Simulation summary

| Formula | Symmetry | Functional | Result | experimental value |
|---|---|---|---|---|
| C₁₀H₁₂N₄O₅ | P-1 | HSE06 | calculated least direct gap 5.61 eV; calculated band gap with spin-orbit coupling 5.60 eV | - |
| AgSeO4 | C2/c | HSE06 | calculated least direct gap 2.88 eV | - |
| C22H26O4 | P-1 | HSE06 | calculated least direct gap 3.60 eV; calculated band gap with spin-orbit coupling 3.60 eV | - |
| LaCrO3 | Pnma | HSE06 | calculated least direct gap 4.43 eV | band gap = 3.21 eV (powder) |